First-principles data

At the r²SCAN+rVV10 level, one adsorbed Ir atom at a B-type step (triangular microfacet) of Ir(111) with an alternating Ir–Zn step edge (remark: this method missed its lab check on barriers; the adatom is metastable, as it's lower once it enters or rearranges the surface; the added element's arrangement is assumed) shows a step-descent barrier by exchange, from the upper step edge of 0.484 eV and an ES barrier for descent by exchange, E_saddle(step) − E_saddle(terrace) of -0.121 eV.